Simulation summary

When TaPd [P4/mmm] is calculated with EAM (force field) (remark: doubtful: it relaxed to a cell whose proportions differ from the given one's by over 8%), the elastic constant C11 is 357.8 GPa, the elastic constant C12 is 83.23 GPa, the elastic constant C13 is 137.9 GPa, the elastic constant C33 is 251.7 GPa and the elastic constant C44 is 44.04 GPa.
When Ti3Te5Se [R3] is calculated with rMS-RPBEl, the calculated energy band gap is 0.00 eV.
When the Ta-Pd-Pt compound Ta4Pd3Pt3 [Cmmm, no. 65] is calculated with MACE-MPA-0 (machine-learned potential), the B0 is 212 GPa.
We ran DFT (r2SCAN) on ordered In0.8Al0.2P0.2As0.8 [R3m, no. 160] (uniaxial strain ∥ [11-20]: -1%) and found that its average volume per atom is 26.6 Å3/atom.
We ran PBEsol+DMFT on Cr2NiAu3Pd2 [Fmmm] and found that its calculated energy band gap is 0.00 eV.
We ran BEEF-vdW on SrCaAg2 [Amm2] and found that its average volume per atom is 30.8 Å3/atom.
When cesium cobalt sulfide (CsCoS2) [Immm, no. 71] is calculated with DFT (r2SCAN), the lowest optical-branch frequency at the BZ center (negative for an imaginary mode) is 23.50 cm^-1.
When strontium lead tin telluride (SrPb2SnTe4) [P2/m, no. 10] is calculated with DFT-PBEsol, the isotropic shear modulus μ (Hill approximation) is 23.54 GPa, the modulus of elasticity (Hill average) is 59.62 GPa, the Poisson's ratio (Hill) is 0.267, the vL (polycrystal) is 3.258 km s⁻¹ and the shear sound speed (polycrystalline) is 1.838 km s⁻¹.
We ran AM05 on ordered Cd0.2Mg0.8S0.4Se0.6 [Imm2, no. 44] and found that its conduction-band effective mass is 0.20 m_0.
We ran vdW-DF-cx on Y2Ti2SiGe [Imma] (remark: doubtful: it includes the strain energy of another functional's geometry) and found that its E_form is -0.74 eV atom⁻¹.
We ran WC on the Au-Pd compound AuPd [I41/amd, no. 141] (same cell size and shape as AuCu) and found that its mean density of states in a window of roughly ±0.2 eV centred on EF is 0.620 states/eV per atom and its average Fermi velocity is 4.378 10⁵ m/s.
When Al3P2As [P-4m2, no. 115] is calculated with DFT-PBEsol, the average volume per atom is 21.3 Å3/atom.